Simulation summary

Within r2SCAN+rVV10, the reaction Si-H* + BCl3 → Si-BCl2* + HCl (ligand exchange on a hydrogen-ended surface) on Si0.5Ge0.5(100)-(2×1), with one H on each dimer atom (1.22 nm² cell) (remark: one random arrangement of the alloy) is found to have a d(B-Si) of the new bond, product of 2.00 angstrom.